Formula & System & Functional & Remark & Result \\
\hline
the reaction Si2H6* → 2 SiH3* on Si-terminated CoSi2(111) & - & harmonic transition-state theory on r2SCAN+rVV10//rev-vdW-DF2 & the same calculation in rev-vdW-DF2 missed its lab check on barriers; an adsorbed state has a lower form, perhaps behind a barrier & log10(kf/s⁻¹) at 200 °C 4.0; log10(kf/s⁻¹) at 300 °C 5.3; log10(kf/s⁻¹) at 400 °C 6.2 \\
CH2CHCH* → CH2CHC* + H* on Rh(111) & - & harmonic transition-state theory on RPBE//rev-vdW-DF2 & - & log10(kf/s⁻¹) at 200 °C 10.1; log10(kf/s⁻¹) at 300 °C 10.6; log10(kf/s⁻¹) at 400 °C 11.0; log10 of the reverse rate constant in s⁻¹ at 300 °C, per site at unit coverages 8.4 \\
MoOF2* → MoF2* + O* on Mo(111) & - & harmonic transition-state theory on rev-vdW-DF2 & this method missed its lab check on barriers & log10(kf/s⁻¹) at 200 °C 5.0; log10(kf/s⁻¹) at 300 °C 6.5; log10(kf/s⁻¹) at 400 °C 7.5; log10 of the reverse rate constant in s⁻¹ at 300 °C, per site at unit coverages 7.3 \\
transfer of one hydrogen atom from adsorbed CHNH to the Mo/N-terminated β-Mo2N(001) surface to leave adsorbed CNH & - & harmonic transition-state theory on rev-vdW-DF2 & this method missed its lab check on barriers & log10(kf/s⁻¹) at 200 °C 8.2; log10(kf/s⁻¹) at 300 °C 9.1; log10(kf/s⁻¹) at 400 °C 9.7 \\
C2H2(ads) → 2 CH(ads) on Ir(111) with 15.5 preadsorbed Zn atoms per nm² & 1.03 nm² surface supercell & harmonic transition-state theory on optB88-vdW//rev-vdW-DF2 & the same calculation in rev-vdW-DF2 missed its lab check on clean surfaces' barriers; the saddle has no imaginary mode on a rigid slab & log10(kf/s⁻¹) at 200 °C -9.8; log10(kf/s⁻¹) at 300 °C -5.8; log10(kf/s⁻¹) at 400 °C -3.0; log10 of the reverse rate constant in s⁻¹ at 300 °C, per site at unit coverages 9.5; common logarithm of the reaction probability per molecule striking the surface from the gas at 300 °C -16.6 \\
bond-breaking step that turns adsorbed N(CH3)3 into adsorbed CH3N(CH2)CH3 plus hydrogen adatom on Al/Rh-terminated RhAl(110) & - & harmonic transition-state theory on r2SCAN+rVV10//rev-vdW-DF2 & the same calculation in rev-vdW-DF2 missed its lab check on barriers & log10(kf/s⁻¹) at 200 °C 5.9; log10(kf/s⁻¹) at 300 °C 7.1; log10(kf/s⁻¹) at 400 °C 7.9; log10 of the reverse rate constant in s⁻¹ at 300 °C, per site at unit coverages 5.3; common logarithm of the reaction probability per molecule striking the surface from the gas at 300 °C -0.6 \\
reaction Ru(C2H5)Cp(CO)2* → Ru(C2H4)Cp(CO)2* + H* on Ru(0001) precovered with 3.1 C2H5 per nm² & 1.59 nm² surface supercell & harmonic transition-state theory on r2SCAN+rVV10//rev-vdW-DF2 & the same calculation in rev-vdW-DF2 missed its lab check on clean surfaces' barriers; the barrier may be too high, as the path starts above the reactants' lowest state; may be too fast, as any rise to the separated fragments isn't counted & log10(kf/s⁻¹) at 200 °C 2.2; log10(kf/s⁻¹) at 300 °C 4.1; log10(kf/s⁻¹) at 400 °C 5.4; log10 of the unblocked reaction probability per gas-surface encounter at 300 °C (no blocking by the layer) 0.0 \\
SiH2Cl* → SiH2* + Cl* on the Si-terminated Mo3Si(110) surface & - & harmonic transition-state theory on RPBE//rev-vdW-DF2 & - & log10(kf/s⁻¹) at 200 °C 10.4; log10(kf/s⁻¹) at 300 °C 10.7; log10(kf/s⁻¹) at 400 °C 11.0; log10 of the reverse rate constant in s⁻¹ at 300 °C, per site at unit coverages 11.4 \\
SiH2F(ads) → SiH2(ads) + F(ads) on Si-terminated tetragonal MoSi2(112) & - & harmonic transition-state theory on r2SCAN+rVV10//rev-vdW-DF2 & the same calculation in rev-vdW-DF2 missed its lab check on barriers & log10(kf/s⁻¹) at 200 °C 3.9; log10(kf/s⁻¹) at 300 °C 5.3; log10(kf/s⁻¹) at 400 °C 6.3; log10 of the reverse rate constant in s⁻¹ at 300 °C, per site at unit coverages 0.7 \\
surface reaction CO(a) → C(a) + O(a) on the Co(0001) facet & - & harmonic transition-state theory on optB88-vdW//rev-vdW-DF2 & the same calculation in rev-vdW-DF2 missed its lab check on barriers & log10(kf/s⁻¹) at 200 °C -12.1; log10(kf/s⁻¹) at 300 °C -7.9; log10(kf/s⁻¹) at 400 °C -5.0; log10 of the reverse rate constant in s⁻¹ at 300 °C, per site at unit coverages -1.9; common logarithm of the reaction probability per molecule striking the surface from the gas at 300 °C -9.0 \\
reaction Al(N(CH3)2)2(CH3)* → Al(N(CH3)2)(CH3)* + N(CH3)2* on Al-terminated γ-TiAl(110) & - & harmonic transition-state theory on r2SCAN+rVV10//rev-vdW-DF2 & the same calculation in rev-vdW-DF2 missed its lab check on barriers; the slab's lower magnetic state isn't used & log10(kf/s⁻¹) at 200 °C 4.7; log10(kf/s⁻¹) at 300 °C 6.2; log10(kf/s⁻¹) at 400 °C 7.3; log10 of the reverse rate constant in s⁻¹ at 300 °C, per site at unit coverages 6.0; common logarithm of the reaction probability per molecule striking the surface from the gas at 300 °C 0.0 \\
reaction Al(iPr-amd)Cl* → Al(iPr-amd)* + Cl* on Al-terminated θ-CuAl2(001) & iPr-amd: N,N'-diisopropylacetamidinate & harmonic transition-state theory on optB88-vdW//rev-vdW-DF2 & the same calculation in rev-vdW-DF2 missed its lab check on barriers & log10(kf/s⁻¹) at 200 °C 8.5; log10(kf/s⁻¹) at 300 °C 9.5; log10(kf/s⁻¹) at 400 °C 10.1; log10 of the reverse rate constant in s⁻¹ at 300 °C, per site at unit coverages 13.1 \\